Computed values

Crystal	Case	Functional	Remark	Result
ScPt3(100) with a VP(10-10) overlayer	-	r2SCAN+rVV10	-	work of interfacial separation 3.46 J/m2; shortest film–substrate distance 2.31 Å; CPD -0.39 eV
Os(10-10)/1L HfSe2	-	r2SCAN+rVV10 with HSE06 band edges	this method failed a lab check: a barrier's change between two contacts, against spectra	n-type Schottky barrier 0.34 eV; p-type Schottky barrier 0.796 eV
Er(0001) contact on SrMg2N2(0001)	-	r2SCAN+rVV10 with HSE06 band edges	this method failed a lab check: a barrier's change between two metals on one substrate; 4f levels left out	n-type Schottky barrier 0.20 eV; p-type Schottky barrier 2.74 eV
beryllium sitting on aluminum or gallium sites where the Al0.25Ga0.75N layer meets the underlying GaN(0001)	2.85 × 10¹⁴ atoms per square centimeter	HSE06 hybrid DFT	-	energy for Ga-site substitution in the GaN interior with respect to the main interfacial site 0.00 eV; site energy for Ga-site substitution in the third atomic plane of GaN (referenced to the main interfacial site) 0.00 eV; energy for Al-site substitution in the second Al0.25Ga0.75N atomic layer with respect to the main interfacial site 0.00 eV; energy for Al-site substitution in the Al0.25Ga0.75N interior with respect to the main interfacial site 0.03 eV
R-3c Ga2O3(10-11) on Fm-3m SrS(100)	-	r2SCAN+rVV10 with HSE06 band edges	-	VBO (film relative to the substrate) -1.88 eV; CBO (film relative to the substrate) -0.66 eV
I4/mmm Ba2SnO4(001) on C2/m Ga2O3(100)	-	r2SCAN+rVV10 with HSE06 band edges	-	VBO (film relative to the substrate) 0.92 eV; CBO (film relative to the substrate) 1.18 eV
TiGe2(111) contact on hexagonal MoTe2(0001)	-	r2SCAN+rVV10 with HSE06 band edges	this method failed a lab check: a barrier's change between two metals on one substrate	n-type Schottky barrier 0.48 eV; p-type Schottky barrier 0.73 eV
La2Hf2O7(110) with a CsH(110) overlayer	-	r2SCAN+rVV10	-	work of interfacial separation 0.67 J/m2; shortest film–substrate distance 2.01 Å; interface dipole barrier -0.90 eV
Al(110) with a SiO2(100) [P4_12_12] overlayer	-	r2SCAN+rVV10	this method missed its lab check	out-of-plane ε∞ of the film 2.27
4H-SiC(0001)–HfN interface	-	r2SCAN with HSE06 band edges	this method failed its lab check	n-type Schottky barrier 1.42 eV; p-type Schottky barrier 1.72 eV
TiS2(0001) with a ZnP2(001) overlayer	-	r2SCAN+rVV10	-	work of interfacial separation 0.42 J/m2; shortest film–substrate distance 2.37 Å; interface dipole barrier -1.23 eV
Pd(110) with an YScO3(100) overlayer	-	r2SCAN+rVV10	this method missed its lab check	out-of-plane ε∞ of the film 4.43
ScNiGa2 on Si(110)	-	r2SCAN with HSE06 band edges	this method failed its lab check	n-type Schottky barrier 0.30 eV; p-type Schottky barrier 0.82 eV
Ti3Ge(110) contact on ZnTe(110)	-	r2SCAN+rVV10 with HSE06 band edges	this method failed a lab check: a barrier's change between two metals on one substrate	n-type Schottky barrier 1.10 eV; p-type Schottky barrier 0.93 eV
amorphous Y0.7Ca0.3O1.35 on GaN	-	dielectric-dependent PBE0	a learned potential made the glass	computed band gap of the dielectric 5.536 eV
SrAg5(0001) contact on Ba2SnO4(001)	-	r2SCAN+rVV10 with HSE06 band edges	this method failed a lab check: a barrier's change between two metals on one substrate	n-type Schottky barrier 1.61 eV; p-type Schottky barrier 2.81 eV
3C-SiC(110)–Nb3Te interface	-	r2SCAN meta-GGA	-	areal energy density of the interface 1.69 J/m2
interstitial H at the MoSi2(110)/Si(001) interface	1.12 × 10¹⁴ atoms per square centimeter	r2SCAN meta-GGA	an idealized interface; this method failed its lab check	energy change on moving from the main interface site to an interstitial site in the bulk of silicon 1.66 eV; energy of the Si-site substitutional defect in the first atomic layer on the MoSi2 side, relative to the primary interface site -0.02 eV; E_rel of the interface interstitial vs. the main interface site 0.00 eV; relative defect energy of X_Si in the interface, referred to the main interface site -0.01 eV; E_rel of an interstitial in the MoSi2 interior vs. the main interface site 1.26 eV
VNi3(001) contact on cubic BN(110)	-	r2SCAN+rVV10 with HSE06 band edges	this method failed a lab check: a barrier's change between two metals on one substrate	n-type Schottky barrier 3.00 eV; p-type Schottky barrier 2.80 eV
Ba2ZnSb2(110)/RbSmO2(10-14)	-	r2SCAN+rVV10 with HSE06 band edges	4f levels left out	VBO (film relative to the substrate) 2.79 eV; CBO (film relative to the substrate) -1.48 eV
bilayer with HgI2 on top of In2Se3-tet	-	r2SCAN+rVV10 with HSE06 band edges	this method failed a lab check: barrier for holes	VBO (bottom layer relative to the top layer) 0.952 eV
Pt2Te3 on 4H-SiC(000-1)	-	r2SCAN with HSE06 band edges	this method failed its lab check	n-type Schottky barrier 1.58 eV; p-type Schottky barrier 1.56 eV
Fm-3m TiC(100) on Pm-3m NdHg(100)	-	r2SCAN+rVV10	-	work of interfacial separation 2.21 J/m2; shortest film–substrate distance 2.52 Å; CPD 1.40 eV
Bi2MoO6(110) with a Sc2C(0001) overlayer	-	r2SCAN+rVV10	-	shortest film–substrate distance 2.02 Å; interface dipole barrier 0.23 eV